First-principles data

| Formula | Symmetry | System | Theory | Remark | Migration barrier (in all three dimensions) [eV] | Top of the highest hop in which the guest moves [eV] |
|---|---|---|---|---|---|---|
| bixbyite Y2O3 | Ia-3, No. 206 | migration of the F_{O}–v_{O} pair, charge state +3 | r2SCAN | The guest and the vacancy have formal charges of one sign, so they may repel, and be kept together only by the definition | 1.11 | 1.00 |